amorphous HfO2 with 6.7 OH per nm², tetrakis(dimethylamido)hafnium adsorbed on a full inhibitor layer of iodoethane (bound by EtI → C2H5* + I*; 1.7 per nm²), 1.19 nm² cell by r²SCAN+rVV10 (remark: crowded by its periodic images; one patch of a glass that a learned potential made) => closest approach of the molecule's Hf to any inhibitor I atom 3.16 Å, closest approach of the molecule's Hf to any surface O atom 2.32 Å, closest approach of the molecule's N to any surface Hf atom 2.27 Å, precursor Hf height relative to the top of the undisturbed layer (highest heavy atom) 0.8 Å, net Bader charge on the adsorbed molecule 0.03 e